{"formula": "the gas-phase ligand exchange RhCl3 + Si2H6 → RhHCl2 + SiH3SiH2Cl", "xc": "transition-state theory with Eckart tunneling on r2SCAN-D4//ωB97X-D3(BJ)", "remark": "not checked against measurements; in ωB97M-V at 300 °C it's limited by collisions, so only an upper bound; a ground state's spin is unsure; needs a change of spin, so may be far slower; overstated, as the saddle lies below the reactants; a path in another spin may be far faster", "log₁₀ k∞ at 100 °C (triplet PES, k∞ in cm³ molec⁻¹ s⁻¹)": -9.5, "log₁₀ k∞ at 200 °C (triplet PES, k∞ in cm³ molec⁻¹ s⁻¹)": -9.4, "log₁₀ k∞ at 300 °C (triplet PES, k∞ in cm³ molec⁻¹ s⁻¹)": -9.4, "log₁₀ k∞ at 400 °C (triplet PES, k∞ in cm³ molec⁻¹ s⁻¹)": -9.4}
{"formula": "reaction of Hf(CH3O)4 with HCOOH to form Hf(CH3O)3(HCOO) and CH3OH in the gas phase", "xc": "ωB97X-D3(BJ)", "ΔSr(T = 298 K, P = 1 bar) [J/(mol K)]": -1.0, "ZPE contribution to the enthalpy of reaction [kJ mol⁻¹]": 0.8}
{"formula": "tetragonal BaTiO3", "case": "Cu at the Ti position (CuTi)", "xc": "r2SCAN", "remark": "the perfect host is probably unstable at 0 K; this charge state isn't settled", "net atomic charge of Cu from Bader analysis, defect charge state +1 [e]": 1.49}
{"formula": "hydroxylated α-cristobalite SiO2(101) (single silanols, 4.9 OH/nm²)", "case": "band of the umbrella of CH3 bonded to C (2 modes per cell) at the reacting site after the step O-H* + Hf(MeCp)2Me(OMe) → O-Hf(MeCp)2Me* + MeOH, A_cell = 1.6 nm²", "xc": "r2SCAN+rVV10", "remark": "such values missed their lab check in r2SCAN+rVV10; the product may have lower forms", "intensity-weighted band centre (harmonic) [cm-1]": 1400}
{"formula": "the reaction Ti(CH3CH(CH3)O)2* → TiO(CH3CH(CH3)O)* + CH3CHCH3* on N/Ti-terminated TiN(100)", "xc": "RPBE//rev-vdW-DF2", "remark": "the barrier may be too low, as DFT didn't follow the whole path", "activation barrier relative to the adsorbed reactant [eV]": 1.25}
{"formula": "reaction of the OH⁻ anion with InF2(H2O)–NHIn(OH)2(H2O) (model compound for InN) that cleaves the In–N linkage in water", "case": "microsolvated by 3 additional H2O, c(etchant) = 1 mol/L, bond hydrolysis", "xc": "ωB97M-V/SMD//B3LYP-D4", "remark": "this method missed its lab check; the metal has fewer neighbors than in many solids, so may react far more easily than its film; the metal may hold too few waters; ωB97M-V's barriers on metals are below measured ones; forms with a further bridge, which can be much lower, were left out", "gas-phase electronic component of the free-energy barrier at 25 °C [kJ mol⁻¹]": 65.0, "continuum solvation contribution to the Gibbs energy of activation at 25 °C [kJ mol⁻¹]": -2.5, "ΔZPE term of the free-energy barrier ΔG‡ at 25 °C [kJ mol⁻¹]": -2.6, "thermal enthalpy component of the free energy barrier at 25 °C [kJ mol⁻¹]": -2.3, "entropic component of the activation free energy (−TΔS, 25 °C) [kJ mol⁻¹]": 5.4}
{"formula": "zinc-blende GaAs", "sg": "F-43m", "case": "Si on Ga's site next to a vacancy of Ga, charge 0, Cs symmetry, local vibrational mode: the 3rd highest of 3", "xc": "HSE06 at r2SCAN's lattice", "remark": "the ground state's spin is unsure", "ω_harm (64-site cell, 1 k-point) [cm-1]": 364}
{"formula": "bare TiC(100)", "case": "ordered monolayer of the phosphonic acid C4H11O3P (R-PO(OH)2 → RPO3H* + ½ H2, R = butyl)", "xc": "BEEF-vdW on rev-vdW-DF2 geometries", "remark": "not checked against measurements; a small difference, which magnifies errors", "ΔE per added molecule (3.06 → 3.57 molecules/nm², ΔE < 0 favorable) [eV]": -1.4, "ΔE per added molecule (3.57 → 4.29 molecules/nm², ΔE < 0 favorable) [eV]": -1.4}
{"formula": "Si vacancy near the SiO2/Si0.5Ge0.5(001) interface (Si0.5Ge0.5 strained to Si)", "case": "z = 2.2 Å into Si0.5Ge0.5, with z = 0 at interface 1, site surrounded by 2 Ge and 2 Si nearest neighbours", "xc": "HSE06", "remark": "one site in one model; shallow levels aren't counted", "equilibrium charge state with EF = E_VBM of Si0.5Ge0.5 [e]": 0.00, "most stable defect charge when the Fermi energy is at the bottom of the Si0.5Ge0.5 conduction band [e]": -2}
{"formula": "cyclic C(CH2CH3)CH2CH2CH2CH adsorbed on Al-terminated NiAl(100)", "xc": "detailed balance with unit sticking on r2SCAN+rVV10//rev-vdW-DF2", "remark": "the same calculation in rev-vdW-DF2 missed its lab check on binding energies", "base-10 logarithm of the desorption rate constant in s⁻¹ at 200 °C": -0.8, "base-10 logarithm of the desorption rate constant in s⁻¹ at 300 °C": 2.5, "base-10 logarithm of the desorption rate constant in s⁻¹ at 400 °C": 4.8}
{"formula": "PbZrO3", "sg": "Pbam", "case": "Se on O's site, on the 4f site with 2 Zr neighbours at a mean 2.05 Å", "xc": "HSE06", "remark": "a charge may not be stable; a lower state may be missing; the host's gap is unsure", "(0/-4) thermodynamic transition level above the valence band edge [eV]": 3.64, "(0/-4) thermodynamic transition level below the conduction band edge [eV]": 0.29}
{"formula": "B migration (inward) at tetragonal WSi2(112) (Si termination)", "case": "1.2 × 10¹⁴ B atoms/cm², migration from the most favorable site no deeper than 2.15 Å to the most favorable one 2.15–4.3 Å deep", "xc": "BEEF-vdW on rescaled rev-vdW-DF2 geometries", "remark": "not checked against measurements; a lower route may have been missed; the saddle leads to a state with a displaced host atom", "overall activation barrier Ea (not ZPE-corrected) [eV]": 1.24}
{"formula": "ZnO", "case": "Pb at the Zn position (PbZn), charge +1, spin 1/2, about C3v symmetry, nucleus: Pb with 4 O at 2.17 to 2.19 Å, part of the defect and with the most spin", "xc": "DD-PBE0 on HSE06 geometries", "spin-up minus spin-down electron count in the atom's Voronoi cell [electrons]": 0.218}
{"formula": "CHCHC adsorbed on Al/Cu-terminated θ-CuAl2(101)", "xc": "rev-vdW-DF2", "shortest C–Al bond length between adsorbate and surface [Å]": 1.96, "shortest C–Cu bond length between adsorbate and surface [Å]": 2.18, "longest C–C bond in the adsorbed species [Å]": 1.46, "length of the C–H bond in the adsorbed state [Å]": 1.10}
{"formula": "gaseous RuCpMe(CO)", "case": "name: carbonyl(cyclopentadienyl)(methyl)ruthenium", "xc": "binary-encounter-Bethe (BEB) theory on G0W0 levels//ωB97X-D3(BJ)", "remark": "not checked against measurements", "kiz (Maxwellian, Te = 2 eV) [m³/s]": 1.3e-15, "kiz (Maxwellian, Te = 3 eV) [m³/s]": 8.1e-15, "kiz (Maxwellian, Te = 5 eV) [m³/s]": 4.2e-14, "kiz (Maxwellian, Te = 10 eV) [m³/s]": 1.9e-13}
{"formula": "reaction Rh(EtCp)(cod)* → Rh(cyclo[CCH2CH2CHCHCH2CH2CH])(EtCp)* + H* on Rh(211) precovered with 7.9 NH per nm²", "case": "1.78 nm² cell, cod: 1,5-cyclooctadiene", "xc": "RPBE//rev-vdW-DF2", "remark": "any barrier to entering the layer is left out", "apparent activation barrier, referenced to the gas-phase reactant [eV]": 1.67}
{"formula": "the reaction CH2CCH2* → CH2CCH* + H* on Hf/N-terminated HfN(100)", "xc": "RPBE//rev-vdW-DF2", "activation barrier relative to the adsorbed reactant [eV]": 1.20, "apparent activation barrier, referenced to the gas-phase reactant [eV]": -0.05}
{"formula": "Al2O3/Al0.25Ga0.75N(0001) with N_O near the interface", "case": "interface 1, Al0.25Ga0.75N (0001) (Ga face)/amorphous Al2O3, d = 4.7 Å into the Al2O3, site bonded to 3 Al atoms", "xc": "HSE06", "remark": "one site in one model; one charge is only metastable; the glass itself may hold the carrier; includes a wider rearrangement of the stack; this method missed its lab check", "trap energy ET − EV for the +3/+2 transition, with respect to the Al0.25Ga0.75N valence band [eV]": -0.52, "CTL (+3/+2) depth below the Al0.25Ga0.75N CBM [eV]": 4.24, "thermodynamic charge-state transition energy (+3/+2) measured from the valence band top of amorphous Al2O3 [eV]": 0.08, "energy from the +3/+2 transition level up to the amorphous Al2O3 CBM [eV]": 5.36}
{"formula": "TaN", "sg": "P-62m", "case": "P migration by the interstitial mechanism, at rest P takes a site of N and pushes that atom out, at the highest saddle for diffusion along [001], P next to 5 Ta and 5 N, host N displaced off the lattice sites", "xc": "r2SCAN", "P Bader charge [e]": -1.24, "volume of the P atom's Bader basin [Å³]": 15.6}
{"formula": "bare MgO(100)", "case": "surface O atom (bonded to 4 Mg, and to Sn of the adsorbate; 0.4 Å above the adsorbate-free surface's top heavy atom) beside intact adsorbed Sn(NMe2)4, coverage 0.71 per nm²", "xc": "HSE06 ΔSCF on r2SCAN+rVV10 geometries", "remark": "its lab check passed, but had no case like this", "binding energy Eb of the oxygen 1s level with respect to the vacuum level of the surface without adsorbates (calibrated to one measured line) [eV]": 533.97, "O 1s relative binding energy (substrate line set to zero) [eV]": 0.28}
{"formula": "γ-InSe", "sg": "R3m", "case": "interstitial Mg", "xc": "DD-RSH-CAM + a hydrogenic model with r2SCAN's band mass", "remark": "a lower state may be missing; not converged with the cell's size; this method missed its lab check", "(+1/0) thermodynamic transition level above the valence band edge [eV]": 1.43, "(+1/0) thermodynamic transition level below the conduction band edge [eV]": 0.02}
{"formula": "amorphous phase of In-Ga-Zn-O with 3:2:1 cation stoichiometry", "case": "O atom (bonded to 4 In at 2.16 to 2.24 Å), sample 7, generated by quenching, no defect introduced", "xc": "r2SCAN with semicore states", "remark": "such values missed their lab check; a learned potential made the glass", "¹⁷O NMR quadrupolar coupling parameter C_Q [MHz]": 1.15}
{"formula": "Ir thermal ALD on Ir(100) with Ir(CH2CHCH2)(CO)3 as the precursor and NH3 as the co-reactant", "case": "doses: 10 Pa for 2 s then 100 Pa for 10 s, with 5 s purges", "xc": "a mean-field microkinetic model on RPBE//rev-vdW-DF2 (worse than guessing on published processes)", "remark": "this model missed its lab check; the precursor already loosens a ligand as it lands; the model has no sink for the precursor's carbon, so any that stays limits growth; no growth of Ir, with solid C favoured; that may be false, as this functional puts deposition too far uphill", "net GPC (Ir, 100 °C) [atoms/nm²]": 0.00, "net GPC (Ir, 200 °C) [atoms/nm²]": 0.012, "net GPC (Ir, 300 °C) [atoms/nm²]": 0.0077, "net GPC (Ir, 400 °C) [atoms/nm²]": 0.067}
{"formula": "Mo", "sg": "Im-3m", "case": "ordered Os-for-Mo substitution (1 per 16 Mo sites), charge-neutral Mo15Os cell with Pm-3m symmetry, uniaxial tensile loading along [100], all other stress components relaxed to zero", "xc": "RPBE", "σ_true (tension, ε = 11.9%) [GPa]": 24.1, "σ_true (tension, ε = 12.5%) [GPa]": 24.0, "σ_true (tension, ε = 13.1%) [GPa]": 23.6, "σ_true (tension, ε = 13.8%) [GPa]": 23.0, "σ_true (tension, ε = 15%) [GPa]": 20.8}
{"formula": "one Br atom on free-standing monolayer 1H-WS2 with one S vacancy in the upper face", "xc": "r2SCAN+rVV10", "remark": "barely checked against measurements", "energy relative to an adatom on the pristine sheet, at its deepest site [eV]": -1.63}
{"formula": "a free-standing (101) film of 6 cation layers cut from polar orthorhombic (Pca21) ZrO2", "case": "polar axis c, 1×2 cell, with 1 × (O²⁻ added on the positive face and O²⁻ taken off on the negative face) per 74 Å² cell", "xc": "r2SCAN+rVV10", "remark": "not checked against measurements", "percentage change from bulk in the separation of cation layers 1 and 2 (labelled from the positively polarised face) [%]": -11.9, "percentage change from bulk in the separation of cation layers 2 and 3 (labelled from the positively polarised face) [%]": 4.6, "percentage change from bulk in the separation of cation layers 3 and 4 (labelled from the positively polarised face) [%]": -2.5, "percentage change from bulk in the separation of cation layers 4 and 5 (labelled from the positively polarised face) [%]": 1.7, "percentage change from bulk in the separation of cation layers 5 and 6 (labelled from the positively polarised face) [%]": -6.8}
{"formula": "Ni2Si", "sg": "Pnma", "case": "Co2Si-type, b < a < c, (010)[100] shear, all other stress components relaxed", "xc": "r2SCAN", "ε⊥ (normal to the slip plane) at shear strain γ = 13.1% [%]": 2.5, "ε⊥ (normal to the slip plane) at shear strain γ = 14% [%]": 2.8, "ε⊥ (normal to the slip plane) at shear strain γ = 15.8% [%]": 3.5, "ε⊥ (normal to the slip plane) at shear strain γ = 17.5% [%]": 4.4}
{"formula": "GaP (F-43m) with Sn on 3.12% of the Ga sites (7.7×10²⁰ cm⁻³)", "case": "periodic array of neutral dopants, at the undoped r2SCAN lattice, no spin-orbit coupling", "xc": "TASK on r2SCAN geometries", "remark": "not checked against measurements; the sampled k-points may miss some valleys", "EF − EC [eV]": 0.211}
{"formula": "a-SiC:H (42 at.% H, Si40C44H60)", "case": "reaction Si-CH3 + HBr → Si-Br + CH4 of one molecule with one Si-CH3 bond, at one 1.89 Å bond picked as typical, with the attacked Si bonded to 3 C and 1 Si, and the leaving C to 3 H and 1 Si at angles of 107°, 107° and 119° to the bond", "xc": "transition-state theory on r2SCAN+rVV10", "remark": "not checked against measurements; the glass is a bond-switching model; the highest of 2 saddles; rough, as the saddle's unstable mode wasn't resolved; no tunnelling or back reaction", "log10(A/s⁻¹) at 900 °C (ZPE term included in A)": 11.1}
{"formula": "B penetration into hexagonal MoSi2 through its Si-terminated (10-11) surface", "case": "1.4 × 10¹⁴ B atoms/cm², migration from the most favorable site no deeper than 2.15 Å to the most favorable one 2.15–4.3 Å deep", "xc": "r2SCAN+rVV10 on rescaled rev-vdW-DF2 geometries", "remark": "not checked against measurements; the saddle leads to a state with a displaced host atom; not the effective barrier, as the route passes a lower minimum that would trap the atom", "ETS − EIS without zero-point energy [eV]": 1.45}
{"formula": "interstitial C near the interface of SiO2 on Si(001) (model 2)", "case": "1.3 Å into the Si from interface 1, bonded to 3 Si at charge +1, bonded to 3 Si at charge -2", "xc": "HSE06", "remark": "one site in one model; one charge is only metastable; this method missed its lab check; includes rebonding", "vertical transition level relative to the Si valence band maximum, q = -1 → 0 [eV]": 0.85, "relaxation energy after the vertical transition from charge -1 to 0 [eV]": 0.60, "ΔQ (0/-1) [amu^½ Å]": 6.7}
{"formula": "Si", "case": "Sn–Ni complex (Sn_Si–Ni_i), spin-1/2 center with charge +1, near-Cs symmetry", "xc": "DD-PBE0 on HSE06 geometries", "remark": "sensitive to the k-mesh", "total spin population on the Ni atoms [electrons]": 0.17, "total spin population on the Si atoms [electrons]": 0.76, "total spin population on the Sn atoms [electrons]": 0.07}